Simulation summary

With B3LYP-D4/C-PCM with no outer waters, we obtain for the aqueous [Cu(CH₃S)(H₂O)₂] complex (distorted T-shaped, singlet, ligand bound by 1 thiol S; ligand, in any protonation state: methanethiolate) a bond length from Cu to the ligand's thiol S of 2.174 Å, a r_min(Cu–O_water) of 2.018 Å and a longest Cu–O(aqua) distance of 2.376 Å.
With rev-vdW-DF2//r2SCAN+rVV10, we obtain for the reaction C4H12NSi* + H2O → C4H13NSi + OH* at a full inhibitor layer of bis(dimethylamino)dimethylsilane (bound by SiMe2(NMe2)2 → SiC4H12N* + C2H6N*; 1.3 per nm²) on bare tungsten(110) (1.48 nm² supercell) (remark: r2SCAN+rVV10 missed its lab check on layers' densities and losses; the products lie above the transition state) an activation barrier from the adsorbed state of 0.23 eV and a transition-state energy referenced to the reactants at infinite separation of 0.04 eV.
Calculations on the reaction O-H* + Hf(MeCp)2Me(OMe) → O-Hf(MeCp)2Me* + MeOH (Hf(MeCp)2Me(OMe) = methoxo(methyl)bis(methylcyclopentadienyl)hafnium) at a full inhibitor layer of butylphosphonic acid (bound by BuPO3H2 + OH* → PC4H10O3* + H2O; 3.4 per nm²) on amorphous SiO₂ surface with an OH density of 4.1 nm⁻² (1.45 nm² supercell) with ωB97M-V//r2SCAN+rVV10 (remark: not checked against measurements; one patch of a glass that a learned potential made; the separated products may be too high; the slab has a lower form) yield an E(separated products) − E(separated reactants) of 1.83 eV.
Calculations on interstitial H at the (113) twin boundary in C54 TiSi2 (2.79 solute atoms per nm², with a the shortest axis and c the longest) with r2SCAN + Landauer transport (remark: this method missed its lab check on pure metals' clean boundaries; may not be converged) yield a ΔRA relative to the clean boundary of 0.21 fΩ m², an area-specific resistance of 1.88 fΩ m², an average probability of electron reflection of 53.0 % and a G/A (Landauer) of 0.2820 ×10¹⁵ S/m².
With ωB97M-V//PBE0-D3(BJ), we obtain for the gas-phase reaction Al(hfac)Cl2 → Al(hfac)Cl + Cl (hfac: hexafluoroacetylacetonate) (remark: not checked against measurements) a reaction enthalpy Δ_rH at T = 298 K of 438.6 kJ mol⁻¹.
With HSE06 hybrid DFT, we obtain for La on Si's site in β-Si3N4 [P63/m] (charge -1, La relaxed off the site, like an interstitial beside a vacancy) (remark: its small supercell probably lowers the symmetry) a closest La···N contact distance among N atoms adjacent to La or to its site before relaxation of 2.28 Å, a La–N stretching force constant for the nearest N among the neighbors of La and of its initial site of 7.7 eV/Å², a length of each of the 2nd through 3rd shortest La–N contacts, counting neighbors of La and of its unrelaxed position of 2.38 Å, a k_stretch(La–N) for the 2nd–3rd nearest N neighbouring La or its starting site of 4.5 eV/Å², a 4th shortest La···N contact distance among N atoms adjacent to La or to its initial position of 2.50 Å and a longitudinal spring constant between lanthanum and its 4th nearest nitrogen atom among the neighbors of its relaxed and initial positions of 3.2 eV/Å².
Calculations on B11 TiAu (r²SCAN geometry) with r2SCAN + Boltzmann transport with a constant mean free path (remark: this method missed its lab check; so anisotropic that a polycrystal's value can lie far from the mean) yield a n_H(295 K) from the magnitude of the mean Hall coefficient of 8.37 ×10²² cm⁻³ and a Hall-effect mobility at 295 K per nm of carrier mean free path of 0.533 cm² V⁻¹ s⁻¹.
With RPBE on r2SCAN+rVV10 geometries, we obtain for one Nb atom on free-standing monolayer 1H-WS2 with one S vacancy in the upper face (remark: not checked against measurements; from below, a trap on the path costs more to leave) an activation energy for passing through the sheet from above, starting from the landing site of 4.32 eV and a crossing barrier from the lower face to the upper face, with the landed adatom as initial state of 1.59 eV.